Computed values

Compound & Symmetry & Case & Theory & Remark & Result \\
\hline
Heusler TiPd2Al & Fm-3m & - & LDA & - & mean density of states in a window of roughly ±0.4 eV centred on E_F 0.783 states/eV per atom \\
monoclinic Sb2AsS2 & C2/m & 2D sheet, 2-layer stack & rVV10 & - & calculated smallest direct gap 0.772 eV \\
ZnInGa3 & P1 & Ag substituting for Zn, 1 in 5 & HSE06 & - & mean density of states in a window of roughly ±0.4 eV centred on E_F 0.300 states/eV per atom \\
ZnCuSrGe2 & - & (100)-oriented slab, around 9 Å in thickness, indices relative to the ordered structure's axes, outermost Zn exchanged for In & r²SCAN & - & mean density of states in a window of roughly ±0.2 eV centred on E_F 0.404 states/eV per atom \\
orthorhombic Cu2CaO3 & Pmmn & gallium-for-copper substitution (Ga_Cu), 1/16 substitution & LDA & doubtful: it includes the strain energy of another functional's geometry & ΔE_sub -2.47 eV \\
Cr3Si-type AlMo3 & - & - & PBEsol+DMFT & - & maximum PM-phase persistent d-shell moment 0.027 μB; largest instantaneous d-shell moment m_inst 1.755 μB \\
trigonal PdZrAs & P31m & niobium-for-zirconium substitution (Nb_Zr), 1/9 substitution & PBEsol & - & ΔE_sub 1.46 eV \\
InGaCrAlO6 & R3 & - & LDA & - & average volume per atom 9.7 A^3/atom \\